DFT results

- CdHg<sub>2</sub>Te<sub>3</sub> (F222): v2-sregTM calculated E<sub>gap</sub> 0.00 eV
- (11-20) Ta<sub>3</sub>NbC<sub>2</sub>N<sub>2</sub> surface (P-6m2), 6.0 Å thin film: DFT (r2SCAN) calculated E<sub>gap</sub> 0.00 eV
- (100) TaMnPt<sub>2</sub> surface (I4/mmm), 3.9 Å thin film: hybrid DFT (HSE06) calculated E<sub>gap</sub> 0.00 eV
- (010) Rb<sub>2</sub>SnZn<sub>2</sub>Te<sub>4</sub> surface (C2/m), 4.4 Å thin film: HISS+SOC calculated E<sub>gap</sub> 2.15 eV
- Co8Al (I4/mmm), (100) surface, 11.1 Å film: hybrid DFT (HSE06) calculated E<sub>gap</sub> 0.00 eV
- (10-11) TaCo<sub>6</sub>Si<sub>6</sub> surface (P6/mmm), 7.3 Å thin film: HISS calculated E<sub>gap</sub> 0.00 eV
- Ba<sub>2</sub>Mg<sub>6</sub>In (C2/m): optB88-vdW calculated E<sub>gap</sub> 0.00 eV
- Y3RhNi (P21/m), (010) surface, 3.9 Å film: hybrid DFT (HSE06) calculated E<sub>gap</sub> 0.00 eV
- (11-20) SrCuBi surface (P6<sub>3</sub>/mmc), 4.6 Å thin film: GAM calculated E<sub>gap</sub> 0.61 eV
- Cu3Al (P3m1), (11-20) surface, 5.3 Å film: HISS calculated E<sub>gap</sub> 0.00 eV
- (100) Zr<sub>2</sub>AuC surface (Cmcm), 6.5 Å thin film: HISS calculated E<sub>gap</sub> 0.00 eV
- (001) IrPTe surface (P2<sub>1</sub>/c), 6.0 Å thin film: N12-SX calculated E<sub>gap</sub> 0.00 eV
- Ti<sub>2</sub>TaMoC<sub>3</sub> (P-1): HISS+SOC calculated E<sub>gap</sub> 0.00 eV
- (010) Au<sub>2</sub>Sn<sub>2</sub>Sb surface (Cmc2<sub>1</sub>), 18.8 Å thin film: hybrid DFT (HSE06) calculated E<sub>gap</sub> 0.00 eV
- TiAuAl (Cmcm): hybrid DFT (HSE06) calculated E<sub>gap</sub> 0.00 eV
- TiIrZnGa (F-43m), (110) surface, 10.8 Å film: DFT (PBEsol) calculated E<sub>gap</sub> 0.00 eV
- KZnP (P6<sub>3</sub>/mmc): hybrid DFT (HSE06) calculated E<sub>gap</sub> 1.62 eV
- Ca<sub>3</sub>Pt<sub>2</sub>In<sub>3</sub> (P-62m): vdW-DF-cx calculated E<sub>gap</sub> 0.00 eV
- cubic BaSnO3 (Pm-3m): DFT (r2SCAN) calculated E<sub>gap</sub> 1.55 eV; vs experiment: band gap 3.1 eV (perovskite)
- Ti<sub>6</sub>SnGePt (P-6): hybrid DFT (HSE06) calculated E<sub>gap</sub> 0.00 eV
- TiPdP (Pnma): HSE12s calculated E<sub>gap</sub> 0.00 eV
- PtPd3Te8 (C2/m): DFT (LDA) calculated E<sub>gap</sub> 0.00 eV
- RuIr2Si2 (P-3m1), (10-11) surface, 11.4 Å film: OFR2 calculated E<sub>gap</sub> 0.00 eV
- (010) InTiF<sub>5</sub> surface (Imm2), 13.4 Å thin film: DFT (PBEsol) calculated E<sub>gap</sub> 1.18 eV
- Au<sub>5</sub>Ag<sub>6</sub>Ga, (001) surface slab, thickness ≈ 12 Å, indexed as {110} in the underlying tetragonal cell: hybrid DFT (HSE06) calculated E<sub>gap</sub> 0.00 eV
- Cu5Al4 (I4/mmm), (110) surface, 5.6 Å film: HISS calculated E<sub>gap</sub> 0.00 eV
- (010) BaCuSn surface (C2/m), 4.4 Å thin film: N12 calculated E<sub>gap</sub> 0.00 eV
- Mo2C (R-3m): HISS calculated E<sub>gap</sub> 0.00 eV; vs experiment: MoC0.5 (alloy, β, hexagonal, P63/mmc): band gap 0 eV (a metal, no gap)
- (010) La<sub>3</sub>Al<sub>4</sub>Ge<sub>2</sub> surface (C2/m), 6.5 Å thin film: HISS+SOC calculated E<sub>gap</sub> 0.00 eV
- TiAuZn<sub>2</sub>, (110) surface slab, t ≈ 9 Å, outermost Zn atoms replaced with Ag: vdW-DF2 calculated E<sub>gap</sub> 0.00 eV
- CaPtH4 (Immm): HISS+SOC calculated E<sub>gap</sub> 2.00 eV
- (010) Zr<sub>2</sub>CoGa surface (P2<sub>1</sub>/m), 5.6 Å thin film: r²SCAN+rVV10 calculated E<sub>gap</sub> 0.00 eV